TlGaI4(100) surface (P2_1/c), top layer 2 I, then Tl, from the bulk band edges by r2SCAN+rVV10 → ionisation energy 6.4 eV
Ag3CuIn4Te8(101) surface (P-4), top layer Ag, then Ag and 2 Te, from the bulk band edges by r2SCAN+rVV10 → ionisation energy 5.1 eV